Simulation summary

SCAN predicts that In3GaO6 (space group R3) (-1.6% biaxial strain in the (0001) plane) has a calculated lowest direct bandgap of 2.146 eV.

DFT (PBEsol) predicts that Mg3RuC4 (space group Immm) has a formation energy per atom of 0.22 eV atom⁻¹.

PET-OMat-S (machine-learned potential) gives ordered Hf0.5Ti0.5O2 (space group Pmmm) a cell volume per atom of 11.7 A^3/atom.

vdW-DF2 predicts that PtSeTe (space group P3m1) (remark: doubtful: it relaxed to a cell whose proportions differ from the given one's by over 8%) has a cell volume per atom of 27.0 A^3/atom.